According to r2SCAN+rVV10, Ac2KCl7 (#166) has a valence-band hole effective mass within the ab plane of 8.2 m₀ and a hole effective mass along the c axis of 14 m₀.
At the r2SCAN meta-GGA level, CoY2Ge4 (#38) shows an ε_2^inter(3 eV) of 18 and an ε_2^inter(5 eV) of 11.
At the r2SCAN+rVV10 level, C3H5NO3 (P21/c) shows a shear modulus of elasticity of 11.4 GPa, a modulus of elasticity of 28.9 GPa, a Poisson's ratio (μ) of 0.26, a crystallographic density D_x of 1.69 g/cm³, a bulk modulus B of 17.2 GPa and a universal elastic anisotropy index of 5.2.
At the HSE06 hybrid DFT level, MnMgLi2F6 (#146) shows a calculated lowest direct bandgap of 5.99 eV.